DFT results

BAs (F-43m) with a substitutional carbon concentration of 2.3×10²¹ cm⁻³ (6.25% of the arsenic sublattice), periodic array of neutral dopants, at the undoped r2SCAN lattice, no spin-orbit coupling | LAK on r²SCAN geometries (remark: not checked against measurements) | shift of the valence band edge on doping (aligned at the host's cores) 0.141 eV | spectral weight kept by the valence band edge 96 % | share of the valence band edge on C 3.7 % | shift of the conduction band edge on doping (aligned at the host's cores) 0.136 eV | spectral weight kept by the conduction band edge 98 % | share of the conduction band edge on C 0.6 %
InN:C (P63mc, [C] = 2.0×10²¹ cm⁻³, 6.25% of In sites), periodic array of neutral dopants, at the undoped r2SCAN lattice, site symmetry m, no spin-orbit coupling | r²SCAN (remark: not checked against measurements; the host is distorted throughout the cell) | shift of the valence band edge on doping (aligned at the host's cores) -0.003 eV | spectral weight kept by the valence band edge 52 % | share of the valence band edge on C 0.2 %
P6₃mc phase of ZnO with 1.39% of its zinc atoms replaced by lutetium (5.9×10²⁰ cm⁻³), periodic array of neutral dopants, at the undoped r2SCAN lattice, no spin-orbit coupling | LAK on r²SCAN geometries (remark: not checked against measurements) | shift of the valence band edge on doping (aligned at the host's cores) -0.019 eV | spectral weight kept by the valence band edge 96 % | share of the valence band edge on Lu 0.1 % | shift of the conduction band edge on doping (aligned at the host's cores) 0.003 eV | spectral weight kept by the conduction band edge 99 % | share of the conduction band edge on Lu 1.1 %
GaSb:C (F-43m, N_C = 2.7×10²⁰ cm⁻³, 1.56% of Sb sites), periodic array of neutral dopants, at the undoped r2SCAN+rVV10 lattice, no spin-orbit coupling | TASK on r²SCAN geometries (remark: not checked against measurements) | shift of the valence band edge on doping (aligned at the host's cores) 0.002 eV | spectral weight kept by the valence band edge 98 % | share of the valence band edge on C 0.6 % | shift of the conduction band edge on doping (aligned at the host's cores) -0.117 eV | spectral weight kept by the conduction band edge 92 % | share of the conduction band edge on C 2.5 %
O-doped cubic BN (F-43m) with 6.25% of the N sites substituted (5.3×10²¹ cm⁻³), periodic array of neutral dopants, at the undoped r2SCAN lattice, no spin-orbit coupling | LAK on r²SCAN geometries (remark: not checked against measurements) | shift of the valence band edge on doping (aligned at the host's cores) -0.233 eV | spectral weight kept by the valence band edge 98 % | share of the valence band edge on O 3.8 % | shift of the conduction band edge on doping (aligned at the host's cores) -0.229 eV | spectral weight kept by the conduction band edge 98 % | share of the conduction band edge on O 3.2 %
BP (F-43m) with O on 6.25% of the P sites (2.7×10²¹ cm⁻³), periodic array of neutral dopants, at the undoped r2SCAN lattice, site symmetry 3m, no spin-orbit coupling | r²SCAN (remark: not checked against measurements) | shift of the valence band edge on doping (aligned at the host's cores) -0.159 eV | spectral weight kept by the valence band edge 73 % | share of the valence band edge on O 2.7 % | spin splitting of the valence band edge (minority minus majority) -0.067 eV | shift of the conduction band edge on doping (aligned at the host's cores) 0.058 eV | spectral weight kept by the conduction band edge 59 %
InAs:Al (F-43m, N_Al = 5.6×10²⁰ cm⁻³, 3.12% of In sites), periodic array of neutral dopants, at the undoped r2SCAN+rVV10 lattice, no spin-orbit coupling | LAK on r²SCAN geometries (remark: not checked against measurements) | shift of the valence band edge on doping (aligned at the host's cores) -0.018 eV | spectral weight kept by the valence band edge 99 % | share of the valence band edge on Al 0.3 % | shift of the conduction band edge on doping (aligned at the host's cores) 0.006 eV | spectral weight kept by the conduction band edge 100 % | share of the conduction band edge on Al 1.1 %
wurtzite-phase CdS (P6_3mc) with an Al concentration of 5.5×10²⁰ cm⁻³ (2.78% of the Cd sites), periodic array of neutral dopants, at the undoped r2SCAN+rVV10 lattice, no spin-orbit coupling | HSE06 on r²SCAN geometries (remark: not checked against measurements) | shift of the valence band edge on doping (aligned at the host's cores) -0.042 eV | spectral weight kept by the valence band edge 92 % | share of the valence band edge on Al 0.1 % | shift of the conduction band edge on doping (aligned at the host's cores) -0.118 eV | spectral weight kept by the conduction band edge 99 % | share of the conduction band edge on Al 1.2 %